Calculations on orthorhombic Ta₆W₅Ir (Immm) with DFT (r2SCAN) yield a formation energy of -0.24 eV per atom. With DFT (r2SCAN), we obtain for orthorhombic Rh₆PdPt₅ (Immm) a formation energy of 0.00 eV per atom. Calculations on orthorhombic ZrGaAl (Pnma) with DFT (r2SCAN) yield a formation energy of -0.64 eV per atom. With DFT (r2SCAN), we obtain for DyPt8P2 (C2/m) a formation energy of -0.72 eV per atom. With DFT (r2SCAN), we obtain for Cu7Si (Fm-3m) a formation energy of -0.04 eV per atom. Calculations on monoclinic C₂H₁₀CdCl₄N₂ (P2₁/c) with r²SCAN+rVV10 yield a formation energy of -0.65 eV per atom. Calculations on monoclinic Tl₃BiSb₂Te₆ (C2/m) with r²SCAN+rVV10 yield a formation energy of -0.28 eV per atom. With r²SCAN+rVV10, we obtain for orthorhombic Sr₅Ge₂P₆ (Pbam) a formation energy of -1.01 eV per atom.